PBEsol ΔSCF on r2SCAN+rVV10 geometries run on uncovered, distorted (100) face of TaN in its cubic phase, surface Ta atom (bonded to 5 N, and to Sn of the adsorbate; 0.7 Å below the adsorbate-free surface's top heavy atom) beside reacted Sn(NMe2)4 (split into C6H18N3Sn (on Ta) and C2H6N (on Ta)), adsorption density 0.65 nm⁻² (remark: its lab check passed, but had no case like this; the thin slab distorts; the surface is metastable, as it has a lower form; the slab is probably too thin, so it may be 0.4 eV off; other products may be lower) finished: core-level Ta 4f7/2 binding-energy shift (relative to the substrate's own line) = -0.28 eV